Relaxed structures from a DFT study of these cases:
- an As dangling bond (backed by two Ga and one Al) with added H near the interface of Al2O3 on As-terminated GaAs(001)
- an As dangling bond (backed by two Ga and one Al) near the interface of Al2O3 on As-terminated GaAs(001)

They can include metastable forms and reference structures, such as a clean host or a free molecule. Learned potentials proposed many of the starting structures, and made any amorphous part.

A periodic cell (Al56As56Ga48H4O78), relaxed in r2SCAN:
242
Lattice="11.3358 0 0 0 11.3358 0 -0.0883 -0.3394 31.3893" pbc="T T T"
As 9.683 3.535 0.064
As 3.607 3.561 0.297
As 7.548 7.344 0.301
As 0.873 0.411 0.382
As 1.736 7.118 0.373
As 10.331 10.028 0.57
As 4.856 10.171 0.74
As 6.568 0.612 0.913
Ga 8.631 5.339 1.397
Ga 11.207 2.567 1.63
Ga 2.769 5.354 1.736
Ga 5.392 2.717 1.754
Ga 0.113 8.127 1.874
Ga 5.919 8.215 1.893
Ga 2.767 11.051 1.898
Ga 8.596 10.984 2.083
As 7.103 4.017 2.996
As 9.893 6.716 3.118
As 4.302 6.78 3.116
As 1.349 3.914 3.154
As 4.148 1.203 3.288
As 9.966 1.208 3.295
As 1.468 9.562 3.321
As 7.172 9.58 3.457
Ga 5.712 5.365 4.535
Ga 8.437 2.616 4.576
Ga 11.301 5.331 4.58
Ga 2.749 2.6 4.685
Ga 2.905 8.121 4.653
Ga 8.593 8.093 4.715
Ga 0.025 11.044 4.673
Ga 5.632 11.079 4.673
As 7.08 1.161 6.034
As 4.263 3.992 6.014
As 9.878 3.963 6.043
As 1.423 6.723 6.019
As 1.408 1.123 6.1
As 7.084 6.729 6.064
As 4.25 9.608 6.063
As 9.966 9.594 6.073
Ga 5.649 2.559 7.447
Ga 8.501 11.031 7.441
Ga 11.292 2.527 7.47
Ga 8.488 5.343 7.5
Ga 2.838 5.355 7.472
Ga 0.043 8.164 7.457
Ga 5.68 8.193 7.461
Ga 2.832 11.022 7.494
As 4.262 1.124 8.874
As 9.898 1.099 8.89
As 1.402 3.929 8.876
As 7.063 3.932 8.899
As 4.248 6.79 8.882
As 9.927 6.776 8.87
As 1.421 9.58 8.889
As 7.092 9.612 8.872
Ga 2.824 2.516 10.299
Ga 8.474 2.511 10.311
Ga -0.021 5.343 10.291
Ga 5.663 5.377 10.298
Ga 2.83 8.183 10.323
Ga 8.505 8.181 10.29
Ga -0.023 10.98 10.288
Ga 5.685 11.049 10.29
As 1.405 1.058 11.674
As 4.244 3.968 11.699
As 9.856 3.969 11.712
As 1.401 6.734 11.715
As 7.1 6.764 11.727
As 4.256 9.636 11.69
As 9.885 9.584 11.733
As 7.1 1.092 11.753
Ga 11.262 2.466 13.009
Ga 5.696 2.587 13.102
Ga 11.272 8.105 13.111
Ga 5.694 8.238 13.076
Ga 2.843 11.026 13.137
Ga 2.812 5.332 13.16
Ga 8.459 5.35 13.239
Ga 8.502 10.996 13.211
As 1.367 3.786 14.431
As 9.961 1.107 14.538
As 4.267 1.209 14.481
As 4.298 6.832 14.496
As 1.389 9.513 14.456
As 7.044 9.559 14.615
As 7.043 3.908 14.679
As 9.914 6.746 14.666
Ga 11.232 5.049 15.901
Ga 2.835 8.194 15.914
Ga 0.118 10.99 15.901
Ga 5.665 11.15 15.902
Ga 2.802 2.51 15.988
Ga 5.49 5.325 16.018
Ga 8.537 2.442 16.075
Ga 8.541 8.239 16.122
As 1.922 6.078 17.005
As 3.707 10.211 17.149
As 9.585 10.159 17.144
As 1.856 0.623 17.395
As 3.704 4.359 17.434
As 7.042 1.036 17.542
As 10.133 3.595 17.493
As 7.05 6.696 17.499
H 5.944 2.122 17.715
H 1.433 6.306 18.422
Al 8.691 5.202 18.575
Al 10.033 9.83 19.41
Al 4.236 10.246 19.499
O 9.728 6.102 19.678
Al 6.386 7.381 19.72
O 10.894 8.316 19.957
O 5.058 8.717 20.018
O 5.305 0.272 20.091
O 8.177 4.32 20.137
O 8.401 10.114 20.116
O 2.231 7.482 20.232
O 2.568 10.297 20.173
Al 7.262 0.109 20.283
O 2.718 1.973 20.264
Al 1.47 0.555 20.405
O 5.468 3.231 20.415
Al 1.185 9.059 20.394
O 0.055 10.638 20.413
O 5.121 6.242 20.451
O 8.249 1.584 20.561
Al 4.434 1.776 20.57
O 0.249 1.946 20.602
O 0.345 4.615 20.613
Al 3.936 7.538 20.711
Al 7.236 3.052 20.804
O 2.831 4.669 20.801
Al 1.536 5.898 20.768
O 7.732 7.729 20.795
Al 1.524 3.251 20.932
Al 9.876 4.741 20.907
Al 9.582 7.408 20.907
Al 4.583 4.681 21.125
Al 9.976 1.643 21.283
Al 7.86 9.218 21.866
O 9.684 3.254 22.062
O 9.596 8.885 22.148
O 7.195 10.901 22.115
O 9.718 6.04 22.153
O 1.06 9.039 22.171
O 1.762 0.598 22.279
O 4.39 1.678 22.342
O 3.755 7.694 22.447
Al 10.927 10.104 22.385
O 10.137 0.386 22.498
O 1.31 6.352 22.492
O 6.998 2.887 22.584
O 4.837 4.509 22.843
O 1.471 3.42 22.878
Al 3.393 0.37 23.017
Al 2.06 7.889 23.022
O 4.132 10.222 22.952
O 6.664 8.508 23.177
Al 4.921 8.788 23.282
Al 5.438 2.588 23.439
Al 8.557 3.041 23.411
Al 1.332 1.776 23.566
Al 7.499 0.205 23.747
Al 1.301 5.039 23.678
Al 9.508 5.919 23.871
O 8.625 1.529 24.229
O 11.191 10.304 24.192
O 6.001 0.918 24.365
O 8.473 4.492 24.359
Al 10.034 0.385 24.532
O 2.732 1.112 24.495
O 8.737 7.372 24.454
O -0.045 1.773 24.61
Al 4.588 5.038 24.576
O 11.073 5.338 24.602
O 2.749 5.593 24.566
O 8.641 10.393 24.558
O 2.042 8.444 24.684
Al 6.72 7.647 24.826
O 4.946 3.303 24.944
O 6.27 5.913 25.017
O 4.904 8.213 24.953
Al 9.102 8.867 25.339
Al 0.763 9.49 25.404
Al 7.481 4.87 25.831
Al 3.462 8.981 25.836
Al 5.604 0.343 26
O 4.242 10.572 25.954
Al 2.848 0.522 26.181
O 7.558 8.496 26.267
O 10.711 8.723 26.297
Al -0.034 1.952 26.392
Al 10.784 5.075 26.409
Al 2.725 6.03 26.357
O 1.904 10.32 26.391
O 10.289 0.481 26.506
O 4.128 5.019 26.472
O 8.979 5.597 26.6
Al 4.716 3.368 26.721
O 4.449 1.496 26.832
O 1.693 1.84 26.819
O 6.981 0.038 26.934
O 10.597 3.44 26.936
O 1.103 5.585 26.887
O 6.541 3.817 26.962
O 3.136 7.662 27.001
Al 7.694 8.374 27.994
Al 11.093 8.652 28.118
Al 10.311 0.282 28.282
O 3.755 3.129 28.421
Al 8.825 5.632 28.382
O 7.403 6.704 28.487
Al 1.706 2.329 28.562
O 9.386 8.568 28.631
Al 6.93 0.104 28.652
Al 4.435 1.374 28.741
O 11.178 1.751 28.721
Al 6.801 3.55 28.736
O 10.538 5.484 28.677
O 0.997 7.555 28.686
O 0.184 10.309 28.668
Al 1.029 5.676 28.75
Al 2.922 7.667 28.826
O 8.476 3.994 28.872
O 5.127 -0.263 28.991
O 6.226 1.908 28.989
O 2.859 5.834 29.029
O 8.788 -0.029 29.126
O 2.65 0.873 29.074
Al 10.521 3.52 29.081
O 1.048 3.874 29.113
O 7.082 9.503 29.224
O 4.81 7.751 29.322
O 5.65 4.839 29.404
O 2.927 9.418 29.353
Al 3.888 4.465 29.631
Al 1.738 10.725 29.565
Al 4.736 9.522 29.738
Al 6.095 6.549 29.755
Al 8.773 9.681 29.987
H 6.861 0.42 30.844
H 0.653 5.847 31.043

A periodic cell (Al56As56Ga48H4O78, charge +1, net moment 1 μB), relaxed in r2SCAN:
242
Lattice="11.3358 0 0 0 11.3358 0 -0.0883 -0.3394 31.3893" pbc="T T T"
As 10.131 4 0.195
As 3.603 3.545 0.274
As 1.216 6.629 0.28
As 7.503 7.329 0.336
As 0.856 0.399 0.385
H 11.236 5.151 0.369
As 10.306 10.021 0.565
As 4.825 10.151 0.741
As 6.53 0.578 0.93
Ga 8.488 5.404 1.568
Ga 11.275 2.475 1.73
Ga 2.707 5.299 1.711
Ga 5.334 2.671 1.758
Ga 0.043 8.071 1.826
Ga 5.863 8.197 1.906
Ga 2.741 11.022 1.909
Ga 8.55 10.926 2.088
As 7.04 3.955 3.023
As 4.225 6.754 3.082
As 1.353 3.877 3.214
As 9.855 6.72 3.189
As 4.112 1.168 3.308
As 9.9 1.173 3.293
As 1.429 9.494 3.274
As 7.127 9.544 3.476
Ga 5.641 5.349 4.531
Ga 8.405 2.59 4.615
Ga 11.271 5.3 4.614
Ga -0.003 10.992 4.649
Ga 2.735 2.554 4.737
Ga 2.859 8.088 4.653
Ga 5.599 11.05 4.693
Ga 8.541 8.081 4.769
As 4.239 3.967 6.034
As 1.393 6.698 6.031
As 1.365 1.07 6.099
As 7.046 1.131 6.05
As 9.847 3.934 6.062
As 7.027 6.694 6.069
As 4.208 9.574 6.061
As 9.936 9.581 6.084
Ga 5.625 2.536 7.47
Ga 11.263 2.487 7.483
Ga 2.809 5.331 7.491
Ga 8.446 5.317 7.512
Ga 0.011 8.143 7.47
Ga 5.636 8.165 7.475
Ga 2.797 10.986 7.505
Ga 8.474 11.01 7.464
As 4.229 1.095 8.874
As 9.87 1.075 8.907
As 1.374 3.897 8.878
As 7.036 3.907 8.915
As 4.216 6.764 8.895
As 9.892 6.753 8.87
As 1.391 9.551 8.901
As 7.06 9.584 8.873
Ga 2.8 2.49 10.308
Ga 8.452 2.49 10.33
Ga 11.287 5.318 10.293
Ga 5.637 5.355 10.313
Ga 2.803 8.159 10.339
Ga 8.477 8.159 10.299
Ga 5.658 11.025 10.297
Ga 11.289 10.955 10.303
As 1.383 1.035 11.68
As 4.22 3.943 11.703
As 9.835 3.95 11.718
As 1.375 6.707 11.718
As 7.077 6.743 11.734
As 4.233 9.614 11.694
As 9.86 9.56 11.738
As 7.075 1.068 11.757
Ga 11.245 2.45 13.015
Ga 5.676 2.568 13.108
Ga 11.251 8.084 13.117
Ga 5.674 8.22 13.083
Ga 2.825 11.007 13.146
Ga 2.792 5.311 13.167
Ga 8.44 5.332 13.248
Ga 8.481 10.978 13.217
As 1.35 3.767 14.435
As 9.944 1.09 14.538
As 4.25 1.191 14.485
As 4.28 6.812 14.497
As 1.373 9.491 14.457
As 7.027 9.541 14.616
As 7.026 3.889 14.683
As 9.899 6.727 14.668
Ga 11.22 5.032 15.906
Ga 2.82 8.175 15.919
Ga 0.104 10.974 15.899
Ga 5.652 11.133 15.902
Ga 2.789 2.495 15.992
Ga 5.477 5.311 16.02
Ga 8.527 2.429 16.079
Ga 8.53 8.223 16.121
As 1.908 6.063 17.01
As 9.569 10.148 17.136
As 3.696 10.195 17.146
As 1.843 0.608 17.393
As 3.692 4.344 17.436
As 7.032 1.021 17.54
As 10.123 3.58 17.497
As 7.044 6.686 17.492
H 5.934 2.106 17.717
H 1.419 6.291 18.427
Al 8.696 5.208 18.57
Al 10.044 9.839 19.399
Al 4.247 10.254 19.489
O 9.74 6.112 19.666
Al 6.403 7.389 19.712
O 10.91 8.327 19.946
O 5.076 8.728 20.012
O 5.312 0.28 20.084
O 8.186 4.338 20.137
O 8.417 10.129 20.113
O 2.247 7.495 20.222
O 2.582 10.309 20.169
Al 7.272 0.123 20.265
O 2.731 1.985 20.25
Al 1.483 0.567 20.387
O 5.479 3.24 20.407
O 5.138 6.251 20.443
Al 1.201 9.071 20.381
O 0.065 10.651 20.406
O 8.261 1.597 20.549
Al 4.445 1.787 20.559
O 0.263 1.959 20.592
O 0.36 4.629 20.602
Al 3.952 7.546 20.697
Al 7.247 3.064 20.793
O 2.846 4.683 20.791
Al 1.551 5.912 20.756
O 7.753 7.741 20.781
Al 1.538 3.266 20.913
Al 9.891 4.753 20.895
Al 9.6 7.419 20.894
Al 4.596 4.691 21.114
Al 9.989 1.657 21.267
Al 7.882 9.237 21.843
O 9.701 3.267 22.05
O 9.745 6.053 22.145
O 9.615 8.898 22.141
O 7.205 10.916 22.104
O 1.075 9.054 22.16
O 1.776 0.611 22.267
O 4.402 1.689 22.333
O 3.778 7.707 22.434
Al 10.944 10.121 22.366
O 10.149 0.403 22.489
O 1.334 6.368 22.484
O 7.012 2.904 22.575
O 4.846 4.516 22.836
O 1.488 3.438 22.866
Al 3.406 0.382 23.007
Al 2.082 7.909 23.003
O 4.139 10.231 22.975
O 6.694 8.518 23.161
Al 4.951 8.799 23.258
Al 5.45 2.607 23.424
Al 8.572 3.057 23.395
Al 1.35 1.794 23.544
Al 7.512 0.221 23.733
Al 1.322 5.053 23.665
Al 9.538 5.933 23.86
O 8.638 1.547 24.22
O 11.21 10.328 24.178
O 6.015 0.932 24.357
O 8.502 4.507 24.35
Al 10.048 0.406 24.5
O 2.743 1.129 24.487
O 8.76 7.378 24.455
O -0.03 1.801 24.589
Al 4.607 5.052 24.566
O 11.104 5.361 24.613
O 2.765 5.597 24.568
O 8.657 10.412 24.552
O 2.067 8.468 24.667
Al 6.748 7.659 24.809
O 4.976 3.32 24.939
O 4.937 8.229 24.934
O 6.288 5.926 25.009
Al 9.123 8.885 25.324
Al 0.786 9.512 25.382
Al 7.504 4.884 25.811
Al 3.498 8.991 25.795
Al 5.619 0.358 25.987
O 4.253 10.588 25.959
Al 2.858 0.533 26.169
O 7.582 8.504 26.264
O 10.734 8.744 26.281
Al -0.006 1.977 26.357
Al 10.826 5.123 26.422
Al 2.735 6.033 26.351
O 1.906 10.344 26.391
O 10.307 0.523 26.5
O 4.144 5.029 26.479
O 8.995 5.593 26.609
Al 4.738 3.381 26.709
O 4.47 1.515 26.833
O 1.708 1.858 26.82
O 6.993 0.053 26.927
O 10.638 3.469 26.947
O 1.129 5.622 26.936
O 6.572 3.833 26.959
O 3.173 7.675 26.964
Al 7.725 8.385 27.988
Al 11.124 8.688 28.092
Al 10.33 0.322 28.266
O 3.756 3.142 28.425
Al 8.839 5.625 28.386
O 7.441 6.718 28.513
Al 6.945 0.118 28.64
Al 1.756 2.365 28.556
O 9.418 8.604 28.617
Al 4.454 1.386 28.735
O 11.182 1.784 28.749
Al 6.829 3.556 28.719
O 10.553 5.501 28.674
O 1.04 7.614 28.675
O 0.194 10.346 28.665
Al 2.963 7.701 28.758
Al 10.565 3.544 28.939
O 8.521 3.968 28.903
Al 1.05 5.737 28.861
O 5.146 -0.249 28.997
O 6.248 1.922 28.997
O 8.807 0.028 29.126
O 2.667 0.886 29.074
O 1.073 3.899 29.107
O 2.909 5.889 29.068
O 7.123 9.526 29.221
O 4.848 7.782 29.294
O 5.678 4.843 29.397
O 2.942 9.425 29.371
Al 1.752 10.744 29.547
Al 3.91 4.485 29.626
Al 6.107 6.558 29.745
Al 4.752 9.539 29.737
Al 8.813 9.73 29.948
H 6.822 0.394 30.86

A periodic cell (Al56As56Ga48H4O78, charge +2), relaxed in r2SCAN:
242
Lattice="11.3358 0 0 0 11.3358 0 -0.0883 -0.3394 31.3893" pbc="T T T"
As 10.126 4.018 0.216
As 3.597 3.544 0.278
As 1.139 6.56 0.299
As 7.504 7.339 0.34
As 0.853 0.404 0.388
H 11.288 5.267 0.406
As 10.303 10.028 0.569
As 4.823 10.159 0.74
As 6.528 0.584 0.934
Ga 8.481 5.415 1.569
Ga 11.267 2.478 1.724
Ga 2.698 5.288 1.714
Ga 5.33 2.672 1.758
Ga 0.021 8.072 1.824
Ga 5.858 8.203 1.902
Ga 2.739 11.026 1.906
Ga 8.544 10.932 2.09
As 7.035 3.959 3.023
As 4.212 6.762 3.077
As 1.343 3.875 3.224
As 9.842 6.725 3.203
As 4.106 1.17 3.31
As 9.892 1.18 3.298
As 1.424 9.492 3.268
As 7.119 9.548 3.478
Ga 5.63 5.354 4.522
Ga 8.396 2.598 4.614
Ga 11.262 5.303 4.616
Ga 2.848 8.088 4.65
Ga -0.011 10.993 4.641
Ga 2.727 2.551 4.738
Ga 5.59 11.053 4.69
Ga 8.528 8.089 4.775
As 7.04 1.132 6.048
As 4.233 3.969 6.027
As 1.386 6.699 6.031
As 1.357 1.066 6.097
As 9.839 3.936 6.062
As 7.015 6.695 6.067
As 4.199 9.575 6.058
As 9.931 9.585 6.084
Ga 5.617 2.54 7.463
Ga 11.254 2.489 7.477
Ga 2.803 5.333 7.485
Ga 8.436 5.32 7.507
Ga 0.005 8.144 7.466
Ga 5.626 8.168 7.468
Ga 2.788 10.987 7.499
Ga 8.468 11.015 7.458
As 4.225 1.094 8.865
As 9.867 1.075 8.9
As 1.372 3.895 8.869
As 7.031 3.906 8.908
As 4.211 6.763 8.888
As 9.887 6.75 8.865
As 1.387 9.55 8.896
As 7.055 9.584 8.864
Ga 2.797 2.494 10.299
Ga 8.445 2.488 10.319
Ga 11.281 5.317 10.287
Ga 5.629 5.355 10.304
Ga 2.799 8.162 10.33
Ga 8.469 8.158 10.287
Ga 5.655 11.027 10.285
Ga 11.285 10.958 10.293
As 1.387 1.031 11.668
As 7.072 1.067 11.747
As 4.219 3.939 11.694
As 9.835 3.939 11.711
As 1.377 6.704 11.709
As 7.075 6.737 11.72
As 4.238 9.608 11.682
As 9.857 9.559 11.722
Ga 11.253 2.445 13.007
Ga 5.676 2.568 13.1
Ga 11.244 8.088 13.101
Ga 5.671 8.21 13.071
Ga 2.835 11.01 13.129
Ga 2.791 5.312 13.159
Ga 8.431 5.324 13.232
Ga 8.479 10.972 13.199
As 1.349 3.768 14.424
As 1.386 9.486 14.427
As 9.93 1.087 14.527
As 4.248 1.195 14.472
As 4.279 6.812 14.487
As 9.898 6.719 14.641
As 7.015 9.551 14.6
As 7.023 3.89 14.675
Ga 11.217 5.037 15.897
Ga 2.822 8.181 15.911
Ga 0.145 11.014 15.854
Ga 5.643 11.14 15.896
Ga 2.79 2.505 15.982
Ga 5.471 5.31 16.016
Ga 8.53 2.439 16.069
Ga 8.48 8.188 16.082
As 1.903 6.074 16.995
As 9.742 9.963 17.107
As 3.696 10.202 17.143
As 1.85 0.619 17.383
As 3.681 4.354 17.432
As 7.07 0.991 17.515
As 10.13 3.579 17.486
As 7.039 6.675 17.493
H 6.005 2.086 17.73
H 1.412 6.317 18.407
Al 8.704 5.203 18.572
Al 10.048 9.842 19.427
Al 4.251 10.256 19.494
O 9.742 6.11 19.667
Al 6.4 7.391 19.717
O 10.91 8.326 19.954
O 5.074 8.726 20.008
O 5.325 0.283 20.078
O 8.192 4.331 20.131
O 8.42 10.134 20.094
O 2.246 7.492 20.22
O 2.583 10.312 20.165
Al 7.275 0.115 20.291
O 2.734 1.979 20.25
Al 1.487 0.566 20.411
O 5.481 3.24 20.405
O 5.139 6.25 20.443
Al 1.204 9.069 20.384
O 0.07 10.653 20.401
O 8.257 1.594 20.548
Al 4.449 1.785 20.566
O 0.266 1.956 20.597
O 0.361 4.627 20.601
Al 3.951 7.544 20.699
Al 7.248 3.064 20.798
O 2.848 4.68 20.791
Al 1.553 5.91 20.764
O 7.753 7.744 20.78
Al 1.541 3.265 20.917
Al 9.894 4.752 20.901
Al 9.601 7.415 20.898
Al 4.598 4.69 21.119
Al 9.99 1.655 21.273
Al 7.878 9.22 21.866
O 9.7 3.265 22.052
O 9.742 6.051 22.148
O 9.614 8.898 22.14
O 7.214 10.904 22.11
O 1.077 9.055 22.162
O 1.782 0.608 22.277
O 4.406 1.689 22.337
O 3.776 7.706 22.436
Al 10.944 10.116 22.382
O 10.151 0.397 22.489
O 1.332 6.368 22.488
O 7.014 2.903 22.576
O 4.849 4.513 22.84
O 1.491 3.438 22.867
Al 3.414 0.382 23.018
Al 2.081 7.908 23.009
O 4.15 10.232 22.96
O 6.691 8.51 23.166
Al 4.948 8.796 23.264
Al 5.453 2.609 23.43
Al 8.573 3.057 23.4
Al 1.355 1.796 23.551
Al 7.514 0.218 23.741
Al 1.322 5.053 23.669
Al 9.538 5.933 23.866
O 8.64 1.544 24.221
O 11.211 10.326 24.188
O 6.015 0.93 24.357
O 8.502 4.506 24.354
Al 10.049 0.404 24.51
O 2.747 1.132 24.494
O 8.762 7.38 24.459
O -0.028 1.8 24.59
Al 4.61 5.051 24.571
O 11.105 5.362 24.617
O 2.768 5.599 24.567
O 8.659 10.409 24.557
O 2.068 8.469 24.673
Al 6.745 7.658 24.819
O 4.986 3.322 24.946
O 4.935 8.23 24.939
O 6.288 5.925 25.015
Al 9.123 8.883 25.335
Al 0.788 9.51 25.393
Al 7.504 4.882 25.816
Al 3.497 8.994 25.804
Al 5.62 0.361 25.99
O 4.255 10.591 25.957
Al 2.86 0.535 26.176
Al 2.737 6.036 26.347
O 7.582 8.502 26.271
O 10.735 8.743 26.291
Al -0.004 1.98 26.357
Al 10.828 5.126 26.426
O 1.911 10.341 26.4
O 10.309 0.527 26.505
O 4.143 5.03 26.483
O 8.995 5.592 26.613
Al 4.742 3.384 26.717
O 4.47 1.516 26.838
O 1.706 1.857 26.828
O 6.996 0.056 26.928
O 1.134 5.625 26.939
O 10.643 3.472 26.951
O 6.575 3.837 26.97
O 3.173 7.675 26.969
Al 7.724 8.385 27.996
Al 11.124 8.688 28.102
Al 10.33 0.326 28.272
O 3.761 3.145 28.432
Al 8.84 5.626 28.388
O 7.444 6.718 28.521
Al 6.947 0.124 28.64
Al 1.75 2.364 28.565
O 9.417 8.606 28.625
Al 4.455 1.389 28.739
Al 6.835 3.556 28.729
O 10.556 5.505 28.672
O 1.042 7.615 28.689
O 0.194 10.348 28.672
O 11.179 1.789 28.763
Al 2.967 7.703 28.762
Al 10.566 3.549 28.935
O 8.531 3.967 28.914
Al 1.055 5.739 28.857
O 5.148 -0.246 28.997
O 6.252 1.922 29.004
O 8.805 0.03 29.131
O 2.668 0.889 29.082
O 1.074 3.902 29.113
O 2.909 5.895 29.092
O 7.119 9.527 29.228
O 4.852 7.782 29.297
O 5.682 4.842 29.41
O 2.945 9.425 29.379
Al 1.756 10.744 29.547
Al 3.913 4.486 29.632
Al 6.108 6.558 29.749
Al 4.761 9.541 29.735
Al 8.81 9.735 29.95
H 6.816 0.406 30.865

A periodic cell (Al56As56Ga48H4O78), relaxed in r2SCAN:
242
Lattice="11.3358 0 0 0 11.3358 0 -0.0883 -0.3394 31.3893" pbc="T T T"
As 9.691 3.545 0.055
H 2.348 7.766 0.054
As 1.275 6.691 0.247
As 3.629 3.531 0.273
As 7.539 7.326 0.31
As 0.87 0.404 0.377
As 10.322 10.024 0.557
As 4.852 10.159 0.735
As 6.562 0.595 0.918
Ga 8.601 5.313 1.398
Ga 11.18 2.538 1.628
Ga 2.708 5.283 1.698
Ga 5.382 2.689 1.757
Ga 0.035 8.074 1.831
Ga 5.894 8.188 1.881
Ga 2.754 11.025 1.888
Ga 8.577 10.952 2.082
As 7.083 3.988 2.997
As 4.243 6.746 3.062
As 9.847 6.686 3.132
As 1.322 3.869 3.158
As 4.126 1.175 3.285
As 9.941 1.178 3.291
As 1.439 9.498 3.264
As 7.145 9.549 3.452
Ga 5.664 5.34 4.504
Ga 8.414 2.587 4.576
Ga 11.277 5.303 4.575
Ga 2.872 8.083 4.625
Ga 0.007 10.992 4.641
Ga 2.726 2.563 4.688
Ga 8.556 8.065 4.724
Ga 5.608 11.05 4.668
As 7.056 1.132 6.03
As 9.856 3.935 6.038
As 4.238 3.966 6.005
As 1.4 6.695 6.01
As 4.218 9.573 6.043
As 1.38 1.077 6.083
As 7.04 6.696 6.051
As 9.944 9.566 6.063
Ga 5.628 2.535 7.439
Ga 0.021 8.138 7.449
Ga 8.481 11.005 7.434
Ga 11.27 2.493 7.458
Ga 2.816 5.329 7.465
Ga 8.458 5.316 7.487
Ga 5.649 8.166 7.451
Ga 2.809 10.99 7.482
As 4.239 1.097 8.862
As 9.877 1.073 8.885
As 1.381 3.899 8.864
As 7.041 3.907 8.894
As 4.224 6.764 8.877
As 9.901 6.75 8.858
As 1.399 9.553 8.884
As 7.069 9.586 8.86
Ga 2.806 2.492 10.29
Ga 8.457 2.49 10.306
Ga 11.294 5.318 10.279
Ga 5.644 5.355 10.293
Ga 2.811 8.16 10.319
Ga 8.485 8.159 10.282
Ga 5.667 11.027 10.281
Ga 11.295 10.957 10.283
As 1.388 1.037 11.668
As 7.082 1.071 11.746
As 4.226 3.946 11.692
As 9.839 3.948 11.706
As 1.381 6.71 11.707
As 7.082 6.744 11.721
As 4.239 9.615 11.683
As 9.866 9.563 11.727
Ga 11.249 2.45 13.005
Ga 5.682 2.57 13.096
Ga 11.258 8.087 13.106
Ga 5.681 8.222 13.072
Ga 2.83 11.009 13.132
Ga 2.797 5.314 13.155
Ga 8.445 5.334 13.233
Ga 8.488 10.98 13.207
As 1.353 3.771 14.427
As 9.947 1.092 14.535
As 4.254 1.193 14.476
As 4.286 6.816 14.491
As 1.377 9.496 14.451
As 7.032 9.544 14.612
As 7.031 3.894 14.675
As 9.901 6.731 14.661
Ga 11.222 5.037 15.899
Ga 2.826 8.181 15.912
Ga 0.109 10.977 15.897
Ga 5.655 11.139 15.898
Ga 2.792 2.498 15.982
Ga 5.482 5.314 16.017
Ga 8.528 2.434 16.074
Ga 8.533 8.227 16.119
As 1.912 6.069 17.003
As 9.578 10.147 17.142
As 3.7 10.201 17.149
As 1.848 0.614 17.39
As 3.694 4.347 17.432
As 7.031 1.029 17.538
As 10.123 3.589 17.494
As 7.048 6.688 17.5
H 5.934 2.116 17.708
H 1.427 6.304 18.419
Al 8.698 5.208 18.584
Al 10.038 9.838 19.41
Al 4.242 10.257 19.497
O 9.738 6.109 19.686
Al 6.396 7.39 19.72
O 10.901 8.326 19.957
O 5.068 8.728 20.016
O 5.31 0.284 20.091
O 8.185 4.335 20.147
O 8.408 10.129 20.119
O 2.238 7.49 20.232
O 2.575 10.308 20.174
Al 7.267 0.122 20.285
O 2.725 1.984 20.262
Al 1.477 0.566 20.406
O 5.475 3.243 20.417
Al 1.192 9.07 20.391
O 0.062 10.65 20.41
O 5.13 6.253 20.45
O 8.254 1.598 20.56
Al 4.441 1.789 20.572
O 0.257 1.958 20.604
O 0.355 4.627 20.617
Al 3.944 7.548 20.706
Al 7.242 3.065 20.808
O 2.842 4.68 20.804
Al 1.547 5.908 20.778
O 7.746 7.74 20.791
Al 1.533 3.264 20.934
Al 9.887 4.754 20.918
Al 9.595 7.417 20.914
Al 4.592 4.693 21.13
Al 9.983 1.656 21.282
Al 7.873 9.233 21.859
O 9.694 3.266 22.064
O 9.607 8.899 22.148
O 7.204 10.916 22.116
O 9.739 6.052 22.168
O 1.067 9.051 22.169
O 1.772 0.613 22.28
O 4.397 1.695 22.343
O 3.767 7.71 22.442
Al 10.936 10.119 22.384
O 10.143 0.4 22.496
O 1.325 6.364 22.501
O 7.008 2.904 22.587
O 4.847 4.525 22.848
O 1.481 3.438 22.883
O 4.146 10.238 22.948
Al 3.404 0.384 23.018
Al 2.073 7.906 23.018
O 6.682 8.519 23.166
Al 4.94 8.803 23.269
Al 5.446 2.606 23.441
Al 8.567 3.058 23.414
Al 1.344 1.793 23.566
Al 7.51 0.221 23.747
Al 1.31 5.054 23.695
Al 9.535 5.932 23.892
O 8.635 1.545 24.23
O 11.206 10.326 24.19
O 6.011 0.935 24.363
O 8.491 4.507 24.363
Al 10.045 0.405 24.531
O 2.741 1.126 24.495
O 8.751 7.388 24.455
O -0.036 1.797 24.605
Al 4.602 5.056 24.583
O 11.099 5.365 24.641
O 2.76 5.603 24.582
O 8.655 10.41 24.558
O 2.06 8.474 24.675
Al 6.741 7.66 24.817
O 4.953 3.319 24.946
O 4.926 8.232 24.94
O 6.285 5.928 25.016
Al 9.117 8.884 25.338
Al 0.78 9.513 25.401
Al 7.499 4.887 25.833
Al 3.486 8.996 25.813
Al 5.614 0.362 25.997
O 4.253 10.59 25.95
Al 2.857 0.541 26.184
O 7.57 8.515 26.263
O 10.727 8.742 26.292
Al -0.021 1.982 26.384
Al 2.733 6.031 26.373
O 1.913 10.342 26.397
O 10.302 0.511 26.503
O 4.15 5.039 26.482
Al 10.821 5.118 26.474
O 8.989 5.619 26.603
Al 4.731 3.384 26.724
O 4.46 1.513 26.834
O 1.704 1.864 26.817
O 6.992 0.056 26.929
O 10.615 3.464 26.955
O 6.558 3.83 26.96
O 1.136 5.612 26.953
O 3.166 7.677 26.974
Al 7.707 8.396 27.989
Al 11.113 8.678 28.111
Al 10.326 0.311 28.276
O 3.768 3.151 28.419
Al 8.834 5.654 28.383
O 7.418 6.73 28.489
Al 6.943 0.134 28.646
Al 1.718 2.353 28.563
O 9.401 8.597 28.62
Al 4.446 1.396 28.744
O 11.197 1.77 28.73
Al 6.818 3.568 28.734
O 10.551 5.514 28.652
O 1.037 7.612 28.689
O 0.194 10.336 28.662
Al 2.959 7.702 28.773
O 8.49 4.016 28.875
Al 1.042 5.726 28.888
O 5.142 -0.24 28.991
O 6.241 1.927 28.989
O 8.8 0.004 29.117
O 2.661 0.889 29.066
Al 10.544 3.54 29.067
O 1.066 3.892 29.129
O 2.905 5.886 29.072
O 7.099 9.527 29.223
O 4.84 7.782 29.297
O 5.667 4.855 29.399
O 2.948 9.433 29.36
Al 3.908 4.484 29.631
Al 1.752 10.742 29.553
Al 6.107 6.566 29.745
Al 4.763 9.544 29.733
Al 8.791 9.716 29.965
H 6.854 0.418 30.85
